Simulation summary

A (101) slab of BiLu2O2 (roughly 7 angstroms thick, using the ordered phase's crystallographic axes, outermost lutetium atoms replaced by lanthanum) was studied in N12, where its DOS near EF (about ±0.2 eV) equals 0.272 states/eV per atom.

a (0001)-oriented SnGa2Au2 surface (P63/mmc) (19.1 Å thick) was studied in r²SCAN (remark: doubtful), where its DOS near EF (about ±0.2 eV) equals 0.332 states/eV per atom.

Within r2SCAN+D3(BJ)-ATM, a (101)-oriented Ag3Pd4 surface (I4/mmm) (8.3 Å thick) is found to have a DOS near EF (about ±0.2 eV) of 0.789 states/eV per atom.

a (11-20)-oriented Ti3AsSe3 surface (P63/m) (9.8 Å thick) was studied in GGA-PBEsol, where its DOS near EF (about ±0.2 eV) equals 0.674 states/eV per atom.

Ni4ZnAl (C2/m) was studied in WC, where its DOS near EF (about ±0.2 eV) equals 0.792 states/eV per atom.

Within r2SCAN+D3(BJ)-ATM, a (001)-oriented Ag2ClF2 surface (Fddd) (9.5 Å thick) is found to have a DOS near EF (about ±0.2 eV) of 0.609 states/eV per atom.

Within r²SCAN, a (11-20)-oriented Al2Ni3PdHf2 surface (P3m1) (8.2 Å thick) is found to have a DOS near EF (about ±0.2 eV) of 0.601 states/eV per atom.

Within GGA-PBEsol, the (010) surface of Y2Cr2C3 (C2/m) (5.0 Å film) is found to have a DOS near EF (about ±0.2 eV) of 0.615 states/eV per atom.

Within GGA-PBEsol, ZnRh2Ba2 (R-3m) is found to have a DOS near EF (about ±0.2 eV) of 0.956 states/eV per atom.

Within HSE, a (10-11)-oriented Pd2V2C surface (R-3m) (4.9 Å thick) is found to have a DOS near EF (about ±0.2 eV) of 0.518 states/eV per atom.

Within r²SCAN, the (110) surface of Zr4Co (Ibam) (10.9 Å film) is found to have a DOS near EF (about ±0.2 eV) of 0.988 states/eV per atom.

a (100)-oriented IrRuLaB2 surface (I-4m2) (7.8 Å thick) was studied in GGA-PBEsol, where its DOS near EF (about ±0.2 eV) equals 0.508 states/eV per atom.